First-principles data

| crystal | space group | method | result |
|---|---|---|---|
| Sn | P6/mmm, hexagonal | r²SCAN | number of 5s electrons per tin atom in filled states 1.6; centre of gravity of the occupied Sn 5s states with respect to the Fermi energy -6.90 eV; number of 5p electrons per tin atom in filled states 2.4; centre of gravity of the occupied Sn 5p states with respect to the Fermi energy -3.24 eV |
| Na$_2$Pb$_2$InBr$_7$ | Imm2, orthorhombic | r2SCAN+rVV10 | number of 4p electrons per bromine atom in filled states 5.5; normalized first moment of the occupied Br 4p projected density of states about the VBM -2.19 eV |
| CeCuS$_2$ | P2$_1$/c, monoclinic | r²SCAN | number of 5d electrons per cerium atom in filled states 1.8; number of 4f electrons per cerium atom in filled states 1.2; normalized first moment of the occupied Ce 4f projected density of states about the VBM -0.41 eV; number of 3d electrons per copper atom in filled states 9.7; normalized first moment of the occupied Cu 3d projected density of states about the VBM -2.82 eV; number of 3p electrons per sulfur atom in filled states 4.7 |
| α-Zr(HPO$_4$)$_2$·H$_2$O | - | r2SCAN+rVV10 | number of 4d electrons per zirconium atom in filled states 1.7; normalized first moment of the occupied Zr 4d projected density of states about the VBM -3.68 eV; number of 1s electrons per hydrogen atom in filled states 0.4; normalized first moment of the occupied H 1s projected density of states about the VBM -6.68 eV; number of 3p electrons per phosphorus atom in filled states 1.1; normalized first moment of the occupied P 3p projected density of states about the VBM -4.94 eV |
| PdGa$_{12}$Al$_6$ | R$\bar{3}$, rhombohedral | r²SCAN | number of 4d electrons per palladium atom in filled states 9.3; centre of gravity of the occupied Pd 4d states with respect to the Fermi energy -3.46 eV; number of 4s electrons per gallium atom in filled states 1.1; centre of gravity of the occupied Ga 4s states with respect to the Fermi energy -6.07 eV; number of 4p electrons per gallium atom in filled states 2.0; centre of gravity of the occupied Ga 4p states with respect to the Fermi energy -3.95 eV |
| CoCrSe2 | Pmm2 | r2SCAN+rVV10 | number of 3d electrons per cobalt atom in filled states 7.7; centre of gravity of the occupied Co 3d states with respect to the Fermi energy -2.46 eV; number of 3d electrons per chromium atom in filled states 5.0; centre of gravity of the occupied Cr 3d states with respect to the Fermi energy -2.42 eV; number of 4p electrons per selenium atom in filled states 4.5; centre of gravity of the occupied Se 4p states with respect to the Fermi energy -4.00 eV |
| CsDyCdSe$_3$ | Cmcm, orthorhombic | r2SCAN+rVV10 | number of 5p electrons per cesium atom in filled states 6.0; normalized first moment of the occupied Cs 5p projected density of states about the VBM -7.93 eV; number of 5d electrons per dysprosium atom in filled states 1.9; number of 4d electrons per cadmium atom in filled states 10; normalized first moment of the occupied Cd 4d projected density of states about the VBM -8.07 eV; number of 4p electrons per selenium atom in filled states 4.9 |
| ZrRuRhGa | F$\bar{4}$3m, cubic | r²SCAN | number of 4d electrons per zirconium atom in filled states 2.9; centre of gravity of the occupied Zr 4d states with respect to the Fermi energy -3.30 eV; number of 4d electrons per ruthenium atom in filled states 7.5; centre of gravity of the occupied Ru 4d states with respect to the Fermi energy -2.51 eV; number of 4d electrons per rhodium atom in filled states 8.3; centre of gravity of the occupied Rh 4d states with respect to the Fermi energy -3.32 eV |
| Zr$_2$Rh$_5$GaB$_2$ | P4/mbm, tetragonal | r²SCAN | number of 4p electrons per gallium atom in filled states 2.3; centre of gravity of the occupied Ga 4p states with respect to the Fermi energy -3.86 eV; number of 2p electrons per boron atom in filled states 2.5; centre of gravity of the occupied B 2p states with respect to the Fermi energy -4.80 eV |
| GdNbO$_4$ | P2/c, monoclinic | r²SCAN | number of 2p electrons per oxygen atom in filled states 4.8; normalized first moment of the occupied O 2p projected density of states about the VBM -2.15 eV |
| Ba$_2$AgCuS$_2$F$_2$ | P$\bar{4}$m2, tetragonal | r²SCAN | number of 4d electrons per silver atom in filled states 9.8; normalized first moment of the occupied Ag 4d projected density of states about the VBM -3.91 eV; number of 5p electrons per barium atom in filled states 5.9; normalized first moment of the occupied Ba 5p projected density of states about the VBM -12.57 eV; number of 3d electrons per copper atom in filled states 9.9; normalized first moment of the occupied Cu 3d projected density of states about the VBM -1.33 eV |
| Ti$_4$SiN$_2$ | Cmcm, orthorhombic | r²SCAN | number of 3d electrons per titanium atom in filled states 2.8; centre of gravity of the occupied Ti 3d states with respect to the Fermi energy -2.63 eV; number of 3p electrons per silicon atom in filled states 3.1; centre of gravity of the occupied Si 3p states with respect to the Fermi energy -3.39 eV; number of 2p electrons per nitrogen atom in filled states 4.2; centre of gravity of the occupied N 2p states with respect to the Fermi energy -5.33 eV |
| PbCeAg$_2$Br$_8$ | P$\bar{1}$, triclinic | r2SCAN+rVV10 | number of 4d electrons per silver atom in filled states 9.9; normalized first moment of the occupied Ag 4d projected density of states about the VBM -2.28 eV; number of 6s electrons per lead atom in filled states 2.0; normalized first moment of the occupied Pb 6s projected density of states about the VBM -6.93 eV; number of 6p electrons per lead atom in filled states 1.4; number of 5d electrons per cerium atom in filled states 2.0 |
| Zr$_2$AlN MAX phase | - | r²SCAN | number of 4d electrons per zirconium atom in filled states 2.8; centre of gravity of the occupied Zr 4d states with respect to the Fermi energy -2.67 eV; number of 3p electrons per aluminum atom in filled states 2.2; centre of gravity of the occupied Al 3p states with respect to the Fermi energy -2.38 eV; number of 2p electrons per nitrogen atom in filled states 4.0; centre of gravity of the occupied N 2p states with respect to the Fermi energy -5.25 eV |
| 2H-NbSe2 | P63/mmc | r2SCAN+rVV10 | number of 4d electrons per niobium atom in filled states 4.1; number of 4p electrons per selenium atom in filled states 4.3; centre of gravity of the occupied Se 4p states with respect to the Fermi energy -3.05 eV |
| CaLaNi | Cmcm, orthorhombic | r²SCAN | number of 5d electrons per lanthanum atom in filled states 2.5; centre of gravity of the occupied La 5d states with respect to the Fermi energy -1.80 eV; number of 4f electrons per lanthanum atom in filled states 0.2; centre of gravity of the occupied La 4f states with respect to the Fermi energy -1.53 eV; number of 3d electrons per nickel atom in filled states 8.9; centre of gravity of the occupied Ni 3d states with respect to the Fermi energy -1.82 eV |
| MnFe3(PO4)4 | Pc | r2SCAN+U | number of 2p electrons per oxygen atom in filled states 5.1; normalized first moment of the occupied O 2p projected density of states about the VBM -3.19 eV |
| Y$_2$IrGa | P2$_1$/m, monoclinic | r²SCAN | number of 4p electrons per gallium atom in filled states 2.3; centre of gravity of the occupied Ga 4p states with respect to the Fermi energy -2.21 eV |
| Pa4OsRh3 | Pmm2 | r²SCAN | number of 4d electrons per rhodium atom in filled states 8.0; centre of gravity of the occupied Rh 4d states with respect to the Fermi energy -3.60 eV |
| Y4Rh2CuGa | P4/mmm | r²SCAN | number of 4s electrons per gallium atom in filled states 1.2; centre of gravity of the occupied Ga 4s states with respect to the Fermi energy -6.54 eV; number of 4p electrons per gallium atom in filled states 2.3; centre of gravity of the occupied Ga 4p states with respect to the Fermi energy -2.23 eV |
| Ta$_2$Ni$_3$Se$_8$ | Pbam, orthorhombic | r²SCAN | number of 3d electrons per nickel atom in filled states 8.7; normalized first moment of the occupied Ni 3d projected density of states about the VBM -1.80 eV; number of 5d electrons per tantalum atom in filled states 3.8; number of 4p electrons per selenium atom in filled states 4.4; normalized first moment of the occupied Se 4p projected density of states about the VBM -3.11 eV |
| Hf$_4$VSn$_3$ | I4/mcm, tetragonal | r²SCAN | number of 5d electrons per hafnium atom in filled states 3.2; centre of gravity of the occupied Hf 5d states with respect to the Fermi energy -1.93 eV; number of 3d electrons per vanadium atom in filled states 3.9; centre of gravity of the occupied V 3d states with respect to the Fermi energy -1.41 eV; number of 5s electrons per tin atom in filled states 1.2; centre of gravity of the occupied Sn 5s states with respect to the Fermi energy -8.28 eV |
| Na$_2$In$_2$ZrS$_6$ | C2/m, monoclinic | r²SCAN | number of 5s electrons per indium atom in filled states 0.9; normalized first moment of the occupied In 5s projected density of states about the VBM -5.72 eV; number of 5p electrons per indium atom in filled states 1.5; number of 4d electrons per zirconium atom in filled states 2.4; number of 3p electrons per sulfur atom in filled states 4.8; normalized first moment of the occupied S 3p projected density of states about the VBM -1.71 eV |
| CaMgCu | P2$_1$/c, monoclinic | r²SCAN | number of 3d electrons per copper atom in filled states 9.9; centre of gravity of the occupied Cu 3d states with respect to the Fermi energy -3.04 eV |